fluorinated α-Al2O3(0001) with 15.3 F/nm², ligand transfer F* + Hacac → acac* + HF, which hands acac to a top Al atom (originally bonded to 3 O and 3 F), 1.37 nm² surface cell by r²SCAN+rVV10 (remark: not checked against measurements) => E_ads before reaction (negative = bound) -0.48 eV, ΔE (separated reactants → separated products, most stable surface structure found) 1.63 eV
NH2/NH-terminated β-Si3N4(0001) (6.0 NH2/nm², 6.0 NH/nm²), etch step (*N)SnF3 + HCl(g) → *NH + SnClF3(g) (HCl breaking the last Sn-N back bond; once the site has reacted with 2 HF; Sn in place of the reacting Si atom; the site also has a dative bond to *NH; the site also has a dative bond to *NH2), 1.50 nm² surface cell by HSE06-D3(BJ)//r²SCAN+rVV10 (remark: not checked against measurements) => adsorption energy E_ads before reaction (negative = exothermic) -0.57 eV, energy of the separated products relative to the separated reactants 0.84 eV, E(adsorbed products) − E(separated reactants) -1.21 eV, desorption energy E_des of the volatile product 2.05 eV
a-SiO2 surface with OH coverage of 4.1 nm⁻², etch step (*O)2Si(OH)2 + H2O(g) → (*O)Si(OH)3 + *OH (H2O breaking the Si-O back bond; once the site has reacted with 1 H2O), Si site with initial Si-O bond lengths of 1.62, 1.63, 1.63 and 1.64 Å, cleavage of the 1.63 Å bond, 1.45 nm² surface cell by r²SCAN+rVV10 (remark: not checked against measurements; one patch of a glass that a learned potential made; one site of one small amorphous model; the surface is metastable, as it has a lower form) => adsorption energy E_ads before reaction (negative = exothermic) -0.80 eV, energy change on forming the product from the separated reactants -0.46 eV, ΔE_rxn (separated reactants → product, best site found) -0.57 eV
hydrogen-passivated Si(100)-2×1 surface with one H bonded to each dimer Si atom, reaction Si-H* + GaEt3 → Si-GaEt2* + C2H6 (ligand exchange on a hydrogen-ended surface), 1.18 nm² supercell by HSE06-D3(BJ)//r²SCAN+rVV10 with a ωB97M-V cluster correction (remark: not checked against measurements) => adsorption energy E_ads of the reactant (negative = exothermic) -0.72 eV, energy of the separated products relative to the separated reactants -1.09 eV, ΔE_rxn from separated reactants to products still adsorbed on the surface -1.35 eV, volatile by-product desorption energy 0.26 eV
Cl-covered Si(001)-2×1, reaction GeH4(g) + Cl* → GeH3* + HCl(g) (exchange with a surface group; the two bonds swap partners) at a surface Ge atom next to Si, 2.36 nm² cell by RPBE//r²SCAN+rVV10 (remark: not checked against measurements) => E_ads before reaction (negative = bound) 0.09 eV, overall reaction energy, from separated reactants to separated products 0.22 eV, reaction energy to the adsorbed product state, referenced to the separated reactants, before desorption 1.14 eV
bare GaAs(110) facet, reaction Hf(NMe2)4 → Hf(NMe2)3* + NMe2* (dissociative adsorption), 1.35 nm² surface cell by rev-vdW-DF2//r²SCAN+rVV10 (remark: not checked against measurements) => E_ads before reaction (negative = bound) -1.46 eV, E(product) − E(separated reactants) -0.85 eV, reaction energy ΔE, separated reactants → product, at the most favorable site found -1.16 eV
clean GaN (11-20) facet, reaction Al(CH3)3(g) → Al(CH3)2* + CH3* (dissociative adsorption; Al(CH3)2 goes to the N atom and CH3 to the Ga atom) at two bonded surface atoms (bare Ga and bare N), 1.14 nm² surface cell by HSE06-D3(BJ)//r²SCAN+rVV10 (remark: not checked against measurements) => E_ads before reaction (negative = bound) -2.89 eV, reaction energy ΔE, separated reactants → product, at the most favorable site found -2.63 eV
amorphous HfO2 with 6.7 OH per nm², reaction O-H* + SiMe3(NMe2) → O-SiMe3* + HNMe2 (first ligand exchange), 1.19 nm² cell by ωB97M-V//r²SCAN+rVV10 (remark: not checked against measurements; one patch of a glass that a learned potential made) => E_ads before reaction (negative = bound) -1.15 eV, overall reaction energy, from separated reactants to separated products -0.82 eV, reaction energy at the most stable site found, from separated reactants to separated products -1.03 eV, reaction energy to the adsorbed product state, referenced to the separated reactants, before desorption -1.53 eV, energy of desorption of the gaseous product 0.71 eV